Computed values

Task: estimate the DFT-LDA result for ClSeZn [No. 11].
Answer: heat of formation -0.78 eV atom⁻¹

Q: What does r2SCAN meta-GGA give for Al2As2Ga3N3 [No. 160]?
A: The average DOS within approximately ±0.2 eV of the Fermi level is 0.154 states/eV per atom.

Q: What does WC give for CdIn2O6Sn [No. 187]?
A: The average DOS within approximately ±0.2 eV of the Fermi level is 0.094 states/eV per atom.

Task: estimate the DFT (PBEsol) result for InLi2V [No. 194] (at 2 GPa).
Answer: cell volume per atom 18.1 Å3/atom

Q: What does DFT (PBE) give for AgCo2 [No. 164]?
A: The average DOS within approximately ±0.2 eV of the Fermi level is 0.689 states/eV per atom, the average band velocity magnitude at EF is 4.170 10⁵ m/s, the spin polarization P close to the Fermi level is -54.15 %, the Hill-averaged shear modulus GH is 62.89 GPa, the Hill Young's modulus EH is 165.0 GPa and the elastic stiffness c11 is 277.2 GPa.

Task: estimate the r2SCAN meta-GGA result for N2NaTa [No. 166] (remark: doubtful).
Answer: harmonic average of the effective mass of holes over crystal directions 0.341 m0

Q: What does GFN1-xTB (tight binding) give for ordered MoS0.75Se1.25 [No. 6] (+0.5% strain applied along the [100] axis) (remark: doubtful: it relaxed to a cell whose proportions differ from the given one's by over 8%)?
A: The electron effective mass is 0.98 m0.

Task: estimate the DFT (PBE) result for CuPb4S4Se4 [No. 160] (under biaxial strain of +1.2% in the (0001) plane).
Answer: cell volume per atom 28.0 Å3/atom